Calculated properties

- substitutional tin (Sn_Ga) with additional hydrogen near the a-Al2O3/a-InGa3Zn2O8 heterointerface, a-InGa3Zn2O8 side of interface 1, d = 6.3 Å: HSE06 hybrid DFT (remark: one site in one model; includes a wider rearrangement of the stack; its depth differs with its charge; not checked against measurements) H dissociation energy to interstitial H 5.5 Å into a-InGa3Zn2O8, EF at the VBM of a-InGa3Zn2O8 0.07 eV, hydrogen binding energy with respect to interstitial H 5.5 Å into amorphous InGa3Zn2O8 (positive = bound), Fermi level in the middle of the amorphous InGa3Zn2O8 band gap 0.07 eV, EB, positive when bound, relative to interstitial H 5.5 Å deep in amorphous InGa3Zn2O8, EF = E_CBM of amorphous InGa3Zn2O8 0.07 eV